DFT results

With r²SCAN+rVV10, we obtain for SnMgF6 in R-3 (remark: without LO-TO splitting) a top optical phonon of 623 cm-1.